orthorhombic LiAl(CN2)2 in Pnnm was studied in DFT (r2SCAN), where its D_calc equals 2.41 g cm⁻³, its decomposition energy ΔEd (compound minus competing phases) equals 16 meV per atom and its E_coh equals 5.58 eV per atom.
monoclinic NaVMo2O8 in P2 was studied in r2SCAN+U, where its D_calc equals 4.79 g cm⁻³ and its decomposition energy ΔEd (compound minus competing phases) equals 36 meV per atom.
Within DFT (r2SCAN), orthorhombic YbAu in Cmcm is found to have a D_calc of 12.80 g cm⁻³, a decomposition energy ΔEd (compound minus competing phases) of -41 meV per atom, an E_coh of 3.67 eV per atom and a total density of states (TDOS) at EF of 0.95 per eV per atom.
Within DFT (r2SCAN), hexagonal ScAuGe in P63mc is found to have a D_calc of 9.33 g cm⁻³, a decomposition energy ΔEd (compound minus competing phases) of -51 meV per atom, an E_coh of 4.56 eV per atom and a total density of states (TDOS) at EF of 0.14 per eV per atom.
Within DFT (r2SCAN), tetragonal ZnFeGaSe4 in I-4 is found to have a D_calc of 4.96 g cm⁻³ and an E_coh of 3.32 eV per atom.
hexagonal Zr5CuSb3 in P63/mcm was studied in r2SCAN+rVV10, where its D_calc equals 7.94 g cm⁻³, its decomposition energy ΔEd (compound minus competing phases) equals -64 meV per atom, its E_coh equals 5.52 eV per atom and its total density of states (TDOS) at EF equals 0.45 per eV per atom.
Within DFT (r2SCAN), tetragonal ZrIn3 in I4/mmm is found to have a D_calc of 8.12 g cm⁻³, a decomposition energy ΔEd (compound minus competing phases) of -14 meV per atom, an E_coh of 3.55 eV per atom and a total density of states (TDOS) at EF of 0.28 per eV per atom.
B2 CoGa was studied in r2SCAN+rVV10, where its D_calc equals 9.26 g cm⁻³, its decomposition energy ΔEd (compound minus competing phases) equals -17 meV per atom, its E_coh equals 4.22 eV per atom and its total density of states (TDOS) at EF equals 0.31 per eV per atom.
monoclinic Fe2OF4 in P2/m was studied in r2SCAN+U, where its D_calc equals 3.61 g cm⁻³ and its decomposition energy ΔEd (compound minus competing phases) equals 26 meV per atom.
Within DFT (r2SCAN), orthorhombic BaLu2ZnO5 in Pnma is found to have a D_calc of 8.80 g cm⁻³, a decomposition energy ΔEd (compound minus competing phases) of 7 meV per atom and an E_coh of 6.07 eV per atom.
Within r2SCAN+rVV10, AuInP2 in C2221 is found to have a D_calc of 5.56 g cm⁻³, a decomposition energy ΔEd (compound minus competing phases) of 141 meV per atom and an E_coh of 3.49 eV per atom.
Within r2SCAN+U, rhombohedral FeVWO7 in R3 is found to have a D_calc of 3.80 g cm⁻³ and a decomposition energy ΔEd (compound minus competing phases) of 40 meV per atom.